Computed values

At the DFT (LDA) level, Nb2CS MAX phase (space group P63/mmc) shows an absorption length at 30.4 nm (TDDFT) of 7.5 nm, an absorption length at 58.4 nm (TDDFT) of 7.9 nm, a TDDFT reflectance at 30.4 nm of 3.7 % and a TDDFT reflectance at 58.4 nm of 27.2 %.
At the DFT (LDA) level, SrLi2SiS4 (space group I-42m) shows an absorption length at 30.4 nm (TDDFT) of 87.2 nm, an absorption length at 58.4 nm (TDDFT) of 16.9 nm, a TDDFT reflectance at 30.4 nm of 0.32 %, a TDDFT reflectance at 58.4 nm of 5.2 % and a ratio of the absorption depth at 30.4 nm to that at 58.4 nm of 5.2.
According to DFT (LDA), RuUB4 (space group Cmmm) has an absorption length at 30.4 nm (TDDFT) of 22.5 nm, an absorption length at 58.4 nm (TDDFT) of 7.4 nm, a TDDFT reflectance at 30.4 nm of 2.12 % and a TDDFT reflectance at 58.4 nm of 20.3 %.
According to DFT (r2SCAN), RaLiCl3 (space group Pm-3m) has an absorption length at 30.4 nm (TDDFT) of 135.0 nm, an absorption length at 58.4 nm (TDDFT) of 7.2 nm, a TDDFT reflectance at 30.4 nm of 0.40 %, a TDDFT reflectance at 58.4 nm of 22.3 % and a ratio of the absorption depth at 30.4 nm to that at 58.4 nm of 18.8.
At the DFT (LDA) level, NiMoP2 (space group P63/mmc) shows an absorption length at 30.4 nm (TDDFT) of 14.4 nm, an absorption length at 58.4 nm (TDDFT) of 9.2 nm, a TDDFT reflectance at 30.4 nm of 0.96 % and a TDDFT reflectance at 58.4 nm of 28.6 %.
At the DFT (LDA) level, BeLiAs (space group P4/nmm) shows an absorption length at 30.4 nm (TDDFT) of 147.4 nm, an absorption length at 58.4 nm (TDDFT) of 42.5 nm, a TDDFT reflectance at 30.4 nm of 0.08 %, a TDDFT reflectance at 58.4 nm of 4.7 % and a ratio of the absorption depth at 30.4 nm to that at 58.4 nm of 3.5.
At the DFT (LDA) level, Al3LaS6 (space group R3) shows an absorption length at 30.4 nm (TDDFT) of 146.6 nm, an absorption length at 58.4 nm (TDDFT) of 15.6 nm, a TDDFT reflectance at 30.4 nm of 0.34 %, a TDDFT reflectance at 58.4 nm of 6.6 % and a ratio of the absorption depth at 30.4 nm to that at 58.4 nm of 9.4.
At the DFT (LDA) level, ThLi2I6 (space group P-31m) shows an absorption length at 30.4 nm (TDDFT) of 175.6 nm, an absorption length at 58.4 nm (TDDFT) of 22.1 nm, a TDDFT reflectance at 30.4 nm of 0.08 %, a TDDFT reflectance at 58.4 nm of 2.6 % and a ratio of the absorption depth at 30.4 nm to that at 58.4 nm of 7.9.
At the DFT (LDA) level, Ti2CN (space group R-3m) shows an absorption length at 30.4 nm (TDDFT) of 14.7 nm, an absorption length at 58.4 nm (TDDFT) of 5.8 nm, a TDDFT reflectance at 30.4 nm of 0.89 % and a TDDFT reflectance at 58.4 nm of 25.6 %.
According to DFT (LDA), Cs2CrF6 (space group I4/mmm) has an absorption length at 30.4 nm (TDDFT) of 31.7 nm, an absorption length at 58.4 nm (TDDFT) of 11.4 nm, a TDDFT reflectance at 30.4 nm of 0.39 %, a TDDFT reflectance at 58.4 nm of 4.6 % and a ratio of the absorption depth at 30.4 nm to that at 58.4 nm of 2.8.
According to DFT (LDA), Pt5Tc4B (space group R3m) has an absorption length at 30.4 nm (TDDFT) of 9.6 nm, an absorption length at 58.4 nm (TDDFT) of 4.1 nm, a TDDFT reflectance at 30.4 nm of 1.92 % and a TDDFT reflectance at 58.4 nm of 32.1 %.
At the DFT (r2SCAN) level, 3C-SiC shows an absorption length at 30.4 nm (TDDFT) of 49.5 nm, an absorption length at 58.4 nm (TDDFT) of 9.7 nm, a TDDFT reflectance at 30.4 nm of 0.80 % and a TDDFT reflectance at 58.4 nm of 44.9 %.
According to DFT (LDA), LiBaP (space group P4/nmm) has an absorption length at 30.4 nm (TDDFT) of 101.6 nm, an absorption length at 58.4 nm (TDDFT) of 12.5 nm, a TDDFT reflectance at 30.4 nm of 0.31 %, a TDDFT reflectance at 58.4 nm of 5.6 % and a ratio of the absorption depth at 30.4 nm to that at 58.4 nm of 8.1.
According to DFT (LDA), Tc2H (space group P-31m) has an absorption length at 30.4 nm (TDDFT) of 13.9 nm, an absorption length at 58.4 nm (TDDFT) of 4.5 nm, a TDDFT reflectance at 30.4 nm of 0.81 % and a TDDFT reflectance at 58.4 nm of 34.7 %.
At the DFT (LDA) level, LiGd2S3 (space group C2/c) shows an absorption length at 30.4 nm (TDDFT) of 25.5 nm, an absorption length at 58.4 nm (TDDFT) of 20.4 nm, a TDDFT reflectance at 30.4 nm of 0.72 %, a TDDFT reflectance at 58.4 nm of 2.8 % and a ratio of the absorption depth at 30.4 nm to that at 58.4 nm of 1.3.
According to DFT (r2SCAN), AlOs2Si (space group P4/mmm) has an absorption length at 30.4 nm (TDDFT) of 27.7 nm, an absorption length at 58.4 nm (TDDFT) of 6.6 nm, a TDDFT reflectance at 30.4 nm of 1.12 % and a TDDFT reflectance at 58.4 nm of 37.6 %.
At the DFT (LDA) level, BaCl3 (space group P21/m) shows an absorption length at 30.4 nm (TDDFT) of 134.5 nm, an absorption length at 58.4 nm (TDDFT) of 7.7 nm, a TDDFT reflectance at 30.4 nm of 0.41 %, a TDDFT reflectance at 58.4 nm of 15.0 % and a ratio of the absorption depth at 30.4 nm to that at 58.4 nm of 17.4.
According to DFT (LDA), WEuB4 (space group Cmmm) has an absorption length at 30.4 nm (TDDFT) of 19.0 nm, an absorption length at 58.4 nm (TDDFT) of 9.7 nm, a TDDFT reflectance at 30.4 nm of 1.3 % and a TDDFT reflectance at 58.4 nm of 14.2 %.
According to DFT (LDA), HfNpN2 (space group R-3m) has an absorption length at 30.4 nm (TDDFT) of 9.1 nm, an absorption length at 58.4 nm (TDDFT) of 8.7 nm, a TDDFT reflectance at 30.4 nm of 2.48 % and a TDDFT reflectance at 58.4 nm of 8.8 %.
At the DFT (LDA) level, AlLiCl4 (space group I-4) shows an absorption length at 30.4 nm (TDDFT) of 479.1 nm, an absorption length at 58.4 nm (TDDFT) of 13.6 nm, a TDDFT reflectance at 30.4 nm of 0.24 %, a TDDFT reflectance at 58.4 nm of 6.5 % and a ratio of the absorption depth at 30.4 nm to that at 58.4 nm of 35.2.
According to DFT (LDA), Al2PtSr (space group Cmcm) has an absorption length at 30.4 nm (TDDFT) of 28.0 nm, an absorption length at 58.4 nm (TDDFT) of 18.2 nm, a TDDFT reflectance at 30.4 nm of 0.55 % and a TDDFT reflectance at 58.4 nm of 2.3 %.
At the DFT (LDA) level, Li2SeCl6 (space group P1) shows an absorption length at 30.4 nm (TDDFT) of 333.8 nm, an absorption length at 58.4 nm (TDDFT) of 10.9 nm, a TDDFT reflectance at 30.4 nm of 0.30 %, a TDDFT reflectance at 58.4 nm of 9.9 % and a ratio of the absorption depth at 30.4 nm to that at 58.4 nm of 30.7.
According to DFT (LDA), HfMgN2 (space group R-3m) has an absorption length at 30.4 nm (TDDFT) of 13.9 nm, an absorption length at 58.4 nm (TDDFT) of 11.3 nm, a TDDFT reflectance at 30.4 nm of 0.82 % and a TDDFT reflectance at 58.4 nm of 13.1 %.
According to DFT (LDA), Tc3B4C (space group P-6m2) has an absorption length at 30.4 nm (TDDFT) of 21.4 nm, an absorption length at 58.4 nm (TDDFT) of 5.2 nm, a TDDFT reflectance at 30.4 nm of 0.65 % and a TDDFT reflectance at 58.4 nm of 39.6 %.
At the DFT (LDA) level, RaHCl (space group P4/nmm) shows an absorption length at 30.4 nm (TDDFT) of 151.2 nm, an absorption length at 58.4 nm (TDDFT) of 8.5 nm, a TDDFT reflectance at 30.4 nm of 0.28 %, a TDDFT reflectance at 58.4 nm of 14.9 % and a ratio of the absorption depth at 30.4 nm to that at 58.4 nm of 17.8.
According to DFT (LDA), PaBa2S6 (space group I-4m2) has an absorption length at 30.4 nm (TDDFT) of 57.7 nm, an absorption length at 58.4 nm (TDDFT) of 8.6 nm, a TDDFT reflectance at 30.4 nm of 0.62 %, a TDDFT reflectance at 58.4 nm of 14.1 % and a ratio of the absorption depth at 30.4 nm to that at 58.4 nm of 6.7.
At the DFT (LDA) level, Hf4NpC5 (space group I4/mmm) shows an absorption length at 30.4 nm (TDDFT) of 8.6 nm, an absorption length at 58.4 nm (TDDFT) of 9.5 nm, a TDDFT reflectance at 30.4 nm of 2.46 % and a TDDFT reflectance at 58.4 nm of 14.2 %.
At the DFT (LDA) level, RaPH (space group P4/nmm) shows an absorption length at 30.4 nm (TDDFT) of 130.7 nm, an absorption length at 58.4 nm (TDDFT) of 11.7 nm, a TDDFT reflectance at 30.4 nm of 0.25 %, a TDDFT reflectance at 58.4 nm of 7.9 % and a ratio of the absorption depth at 30.4 nm to that at 58.4 nm of 11.2.
According to DFT (r2SCAN), MgAl2O4 spinel (space group Fd-3m) has an absorption length at 30.4 nm (TDDFT) of 27.2 nm, an absorption length at 58.4 nm (TDDFT) of 5.8 nm, a TDDFT reflectance at 30.4 nm of 0.94 % and a TDDFT reflectance at 58.4 nm of 23.7 %.
According to DFT (LDA), MgS2 (space group Pnnm) has an absorption length at 30.4 nm (TDDFT) of 385.9 nm, an absorption length at 58.4 nm (TDDFT) of 22.3 nm, a TDDFT reflectance at 30.4 nm of 0.18 %, a TDDFT reflectance at 58.4 nm of 8.5 % and a ratio of the absorption depth at 30.4 nm to that at 58.4 nm of 17.3.
At the DFT (LDA) level, PtB (space group P-3m1) shows an absorption length at 30.4 nm (TDDFT) of 12.7 nm, an absorption length at 58.4 nm (TDDFT) of 5.5 nm, a TDDFT reflectance at 30.4 nm of 2.14 % and a TDDFT reflectance at 58.4 nm of 25.1 %.
According to DFT (LDA), AlReSi (space group P4/nmm) has an absorption length at 30.4 nm (TDDFT) of 72.8 nm, an absorption length at 58.4 nm (TDDFT) of 12.6 nm, a TDDFT reflectance at 30.4 nm of 0.28 % and a TDDFT reflectance at 58.4 nm of 32.4 %.